First-principles data

Tl3AsS3 (R3m) by GGA-PBE → directional harmonic mean hole mass ⟨1/m_h*⟩⁻¹ 0.382 m₀